1. amorphous InGaZnO4 (cooled at 270 K/ps), O atom (bonded to 1 In, 1 Ga and 1 Zn; to 2 In, 1 Ga and 1 Zn without the defect; 3.58 Å from the defect) at an O vacancy holding two H (charge +2; as one H on metal and a hydroxyl; the missing O was bonded to 2 Ga and 1 Zn; nearest metals Ga at 1.8 Å, Zn at 1.9 Å, Ga at 2.4 Å, In at 2.8 Å and Zn at 3.6 Å): r²SCAN (remark: such values missed their lab check; a learned potential made the glass; includes a lasting rearrangement of the glass) quadrupole coupling C_Q of ¹⁷O 4.33 MHz, field-gradient asymmetry η 0.73